According to r²SCAN+rVV10, a Pb2Sn2As3(0001) slab (space group R-3m, No. 166) has a surface energy σ of 0.5 J m-2.
According to r²SCAN+rVV10, a ScPt2Si(1 1 0) slab (space group Cmcm, No. 63) has a surface energy σ of 2.1 J m-2.